1. β-Si₃N₄(0001) surface with OH and NH densities of 6.0 and 6.0 nm⁻², respectively, reaction O-H* + Hf(MeCp)2Me2 → O-Hf(MeCp)2Me* + CH4 (Hf(MeCp)2Me2 = dimethylbis(methylcyclopentadienyl)hafnium), 1.50 nm² surface unit cell, gas-phase pressure of 10 Pa: transition-state theory on optB88-vdW//r2SCAN+rVV10 (remark: not checked against measurements; the slab has a lower form) Ea,des of the gaseous product at 250 °C (Arrhenius) 0.11 eV, base-10 logarithm of the product desorption rate constant in s⁻¹ at 250 °C 11.8
2. a-SiO₂ (4.1 OH/nm²), reaction O-H* + GeCl4 → O-GeCl3* + HCl, 1.45 nm² surface unit cell, gas-phase pressure of 10 Pa: transition-state theory on optB88-vdW//r2SCAN+rVV10 (remark: not checked against measurements; one patch of a glass that a learned potential made; the slab has a lower form) Ea,des of the gaseous product at 250 °C (Arrhenius) 0.30 eV, base-10 logarithm of the product desorption rate constant in s⁻¹ at 250 °C 12.4
3. OH-terminated monoclinic HfO₂(1̄11) (2.3 terminal and 2.3 bridging OH nm⁻²), reaction O-H* + HfCl4 → O-HfCl3* + HCl, 1.31 nm² surface unit cell, gas-phase pressure of 10 Pa: transition-state theory on optB88-vdW//r2SCAN+rVV10 (remark: not checked against measurements; with estimated vibrations) Ea,des of the gaseous product at 250 °C (Arrhenius) 0.57 eV, base-10 logarithm of the product desorption rate constant in s⁻¹ at 250 °C 10.9